Calculated properties

With r2SCAN, we obtain for Zr3V2Sn3C (space group P63/mcm) a magnetic moment per atom of 0.0 Bohr magnetons per atom.